DFT results

| formula | symmetry | functional | valence-band separation Ev1 − Ev2 [eV] |
|---|---|---|---|
| Cl₆IrNaRb₂ | P-3m1 | r2SCAN+rVV10 | 0.00 |
| Br₅K₂Pr | Pnma | r2SCAN+rVV10 | 0.00 |
| RbScP2S6 | Fdd2 | r2SCAN+rVV10 | 0.03 |
| La₃Se₆Y | R-3 | r2SCAN+rVV10 | 0.00 |
| C3H7NO5 | P21/c | r2SCAN+rVV10 | 0.00 |
| Ag₂GeK₂S₄ | Fddd | r²SCAN | 0.13 |
| Re₆S₁₁Sr₂ | R-3c | r²SCAN | 0.00 |
| H₂K₃O₁₀Si₃Tb | Pnma | r²SCAN | 0.00 |